crystal & symmetry & functional & result \\
\hline
Ti5W2HfC8 & C2/m & PET-OMat-S (machine-learned potential) & shear modulus (Hill average) 183.4 GPa; Young's modulus (Hill average) 448.8 GPa; Poisson's ratio (Hill average) 0.224; longitudinal speed of sound in a polycrystal 7.700 km/s; transverse speed of sound in a polycrystal 4.595 km/s; elastic Debye temperature 690.8 K \\
Mg3Cd3S5Se & Cm & PBEsol & density 3.709 g/cm³; mean distance to the nearest neighbour 2.477 Å; lattice constant a 20.05 Å; lattice constant b 4.109 Å; lattice constant c 7.110 Å; β of the conventional cell 96.75 ° \\
Ni2CoPtB2 & Fmm2 & LDA & density of states within about 0.2 eV of the Fermi level 0.678 states/eV per atom; spin polarisation near the Fermi level -10.00 %; largest spin moment on one atom 0.724 μB \\
wurtzite beryllium telluride & - & PBEsol & elastic constant C33 138.4 GPa; elastic constant C44 33.24 GPa; Poisson's ratio (Hill average) 0.225; longitudinal speed of sound in a polycrystal 4.712 km/s; transverse speed of sound in a polycrystal 2.807 km/s; elastic Debye temperature 329.8 K \\